DFT results

According to r²SCAN, Pd5Te7 (C2/m) has a cell volume per atom of 24 Å³ per atom.
At the HSE06 level, SrCaSi (Pnma, No. 62) shows a computed minimum direct band gap of 0.86 eV and a computed E_g (with SOC) of 0.85 eV.
According to r²SCAN, NaIn3 (C2/m, No. 12) has a heat of formation of -0.2 eV atom⁻¹.
At the r2SCAN+rVV10 level, Cd3TeO5 (P21) shows a heat of formation of -1.3 eV atom⁻¹.
At the r2SCAN+D4 level, a (10-12)-oriented surface of As2Te3 (P63, No. 173) (remark: may be polar) shows an E_surf of 0.4 J m-2.
According to r²SCAN, a (10-11)-oriented surface of ZrNb3Fe8 (P3m1, No. 156) has an E_surf of 2.6 J m-2.
According to r2SCAN+U, NiAs-type MnO (P63/mmc) has a heat of formation of -1.9 eV atom⁻¹. When MnO (cubic, Fm-3m) is measured, the formation enthalpy is -385 kJ/mol (298 K).
At the r2SCAN+rVV10 level, Cu3VS3 (Cm, No. 8) shows a cell volume per atom of 18 Å³ per atom.